Computed values

Ba3Pt2O9 (R-3c)
functional: DFT (r2SCAN)
mean phonon frequency (Ba): 90 cm-1
mean phonon frequency (Pt): 187 cm-1
mean phonon frequency (O): 379 cm-1

CaV2O4 (C2221)
functional: r2SCAN+U
mean phonon frequency (Ca): 244 cm-1
mean phonon frequency (V): 286 cm-1
mean phonon frequency (O): 439 cm-1

La2MnN3 (Immm)
functional: DFT (r2SCAN)
mean phonon frequency: 275 cm-1
Debye temperature of the mean phonon frequency: 528 K
widest phonon gap: 0 cm-1
zero point energy: 51.2 meV/atom
isochoric specific heat at 298 K: 0.337 J/(g K)

Ba2CoGe2O7 (P-421m)
functional: r2SCAN+U
mean phonon frequency (Ba): 99 cm-1
mean phonon frequency (Co): 206 cm-1
mean phonon frequency (Ge): 293 cm-1
mean phonon frequency (O): 426 cm-1

K6CoS4 (P63mc)
functional: r2SCAN+rVV10
mean phonon frequency (K): 120 cm-1
mean phonon frequency (Co): 162 cm-1
mean phonon frequency (S): 187 cm-1

LiZnPSe4 (I-4)
functional: r2SCAN+rVV10
mean phonon frequency (Li): 325 cm-1
mean phonon frequency (Zn): 145 cm-1
mean phonon frequency (P): 375 cm-1
mean phonon frequency (Se): 141 cm-1

PdAuTeO6 (C2/c)
functional: DFT (r2SCAN)
mean phonon frequency (Pd): 262 cm-1
mean phonon frequency (Au): 114 cm-1
mean phonon frequency (Te): 235 cm-1
mean phonon frequency (O): 448 cm-1

InIrO4 (P21/c)
functional: DFT (r2SCAN)
mean phonon frequency (In): 168 cm-1
mean phonon frequency (Ir): 202 cm-1
mean phonon frequency (O): 473 cm-1

tetragonal zircon BiVO4 (I41/amd)
functional: DFT (r2SCAN)
mean phonon frequency (Bi): 83 cm-1
mean phonon frequency (V): 414 cm-1
mean phonon frequency (O): 388 cm-1

BaIn2(P2O7)2 (C2/c)
functional: DFT (r2SCAN)
mean phonon frequency (Ba): 78 cm-1
mean phonon frequency (In): 175 cm-1
mean phonon frequency (P): 646 cm-1
mean phonon frequency (O): 515 cm-1

CaMgF4 (C2/c)
functional: DFT (r2SCAN)
mean phonon frequency (Ca): 236 cm-1
mean phonon frequency (Mg): 336 cm-1
mean phonon frequency (F): 289 cm-1

BaGdCuTe3 (Cmcm)
functional: r2SCAN+rVV10
mean phonon frequency (Ba): 78 cm-1
mean phonon frequency (Gd): 97 cm-1
mean phonon frequency (Cu): 101 cm-1
mean phonon frequency (Te): 103 cm-1

Na6Be8O11 (P-1)
functional: DFT (r2SCAN)
mean phonon frequency (Na): 182 cm-1
mean phonon frequency (Be): 705 cm-1
mean phonon frequency (O): 469 cm-1

Zn2NI (Pnma)
functional: DFT (r2SCAN)
mean phonon frequency (Zn): 150 cm-1
mean phonon frequency (N): 571 cm-1
mean phonon frequency (I): 76 cm-1

MgZn2CrN4 (Pmn21)
functional: DFT (r2SCAN)
mean phonon frequency (Mg): 307 cm-1
mean phonon frequency (Zn): 176 cm-1
mean phonon frequency (Cr): 405 cm-1
mean phonon frequency (N): 540 cm-1

AgS2O7 (silver(II) pyrosulfate) (P-1)
functional: DFT (r2SCAN)
mean phonon frequency (Ag): 133 cm-1
mean phonon frequency (S): 644 cm-1
mean phonon frequency (O): 500 cm-1

CaPdF4 (I4/mcm)
functional: DFT (r2SCAN)
mean phonon frequency (Ca): 217 cm-1
mean phonon frequency (Pd): 192 cm-1
mean phonon frequency (F): 298 cm-1

SrSc2O4 (strontium scandate) (Fd-3m)
functional: DFT (r2SCAN)
mean phonon frequency (Sr): 160 cm-1
mean phonon frequency (Sc): 269 cm-1
mean phonon frequency (O): 401 cm-1

Ba2PaO4 (Pbam)
functional: DFT (r2SCAN)
mean phonon frequency (Ba): 104 cm-1
mean phonon frequency (Pa): 134 cm-1
mean phonon frequency (O): 312 cm-1

Ag3BiCd2O6 (C2/m)
functional: DFT (r2SCAN)
mean phonon frequency (Ag): 101 cm-1
mean phonon frequency (Bi): 152 cm-1
mean phonon frequency (Cd): 129 cm-1
mean phonon frequency (O): 403 cm-1

V2Co21B6 (Fm-3m)
functional: DFT (r2SCAN)
mean phonon frequency (V): 212 cm-1
mean phonon frequency (Co): 229 cm-1
mean phonon frequency (B): 529 cm-1

NiHf2S4 (Cm)
functional: DFT (r2SCAN)
mean phonon frequency (Ni): 167 cm-1
mean phonon frequency (Hf): 115 cm-1
mean phonon frequency (S): 283 cm-1

YFe6Ga6 (Immm)
functional: DFT (r2SCAN)
mean phonon frequency (Y): 156 cm-1
mean phonon frequency (Fe): 220 cm-1
mean phonon frequency (Ga): 156 cm-1

SrScRuO6 (P312)
functional: DFT (r2SCAN)
mean phonon frequency (Sr): 115 cm-1
mean phonon frequency (Sc): 232 cm-1
mean phonon frequency (Ru): 250 cm-1
mean phonon frequency (O): 400 cm-1

Ge5Te6 (R-3m)
functional: r2SCAN+rVV10
mean phonon frequency (Ge): 112 cm-1
mean phonon frequency (Te): 96 cm-1

Mn2RuSi (F-43m)
functional: DFT (r2SCAN)
mean phonon frequency (Mn): 217 cm-1
mean phonon frequency (Ru): 152 cm-1
mean phonon frequency (Si): 272 cm-1

YbOBr (P4/nmm)
functional: r2SCAN+rVV10
mean phonon frequency: 228 cm-1
Debye temperature of the mean phonon frequency: 437 K
widest phonon gap: 165 cm-1
zero point energy: 42.3 meV/atom
isochoric specific heat at 298 K: 0.243 J/(g K)

K2MnTe2 (Ibam)
functional: r2SCAN+rVV10
mean phonon frequency (K): 104 cm-1
mean phonon frequency (Mn): 157 cm-1
mean phonon frequency (Te): 85 cm-1

BiZn2ScO6 (R3)
functional: DFT (r2SCAN)
mean phonon frequency (Bi): 159 cm-1
mean phonon frequency (Zn): 166 cm-1
mean phonon frequency (Sc): 270 cm-1
mean phonon frequency (O): 412 cm-1

BaCaMg2Si2 (P-3m1)
functional: DFT (r2SCAN)
mean phonon frequency (Ba): 74 cm-1
mean phonon frequency (Ca): 167 cm-1
mean phonon frequency (Mg): 214 cm-1
mean phonon frequency (Si): 204 cm-1

Ba4YMn3O12 (R-3m)
functional: r2SCAN+U
mean phonon frequency (Ba): 89 cm-1
mean phonon frequency (Y): 192 cm-1
mean phonon frequency (Mn): 314 cm-1
mean phonon frequency (O): 381 cm-1

Na2MnTe2 (Ibam)
functional: r2SCAN+rVV10
mean phonon frequency (Na): 130 cm-1
mean phonon frequency (Mn): 165 cm-1
mean phonon frequency (Te): 88 cm-1